Calculated properties

| crystal | symmetry | system | method | remark | ¹⁷O principal hyperfine coupling constant (smallest in magnitude) [MHz] | principal component of A(¹⁷O) with the second-largest magnitude [MHz] | oxygen-17 hyperfine interaction tensor eigenvalue farthest from zero [MHz] | core contribution to the ¹⁷O Fermi contact term [MHz] |
|---|---|---|---|---|---|---|---|---|
| alpha-quartz SiO<sub>2</sub> | P3<sub>2</sub>21, #154 | vanadium substituting for Si, charge 0, spin 1/2, about C2 symmetry, nucleus: O with 2 Si at 1.61 Å, 3.59 Å from the atom with the most spin, mean of 2 alike | HSE06 | - | -0.62 | -0.70 | -1.54 | 0.07 |
| monoclinic HfO<sub>2</sub> | - | Cu<sub>Hf</sub>, charge +1, spin 1, about C1 symmetry, nucleus: O with 3 Hf at 2.03 to 2.17 Å, 2.82 Å from the atom with the most spin | HSE06 | a lower, rearranged state exists; the ground state is unsure | 0.28 | -0.41 | -7.56 | 2.03 |